First-principles data

crystal & symmetry & method & saturation magnetisation μ_0M_s [T] & spin polarisation at the Fermi level [%] \\
\hline
Cr3Sn2Se6 & C2/m & r²SCAN & 0.46 & 94 \\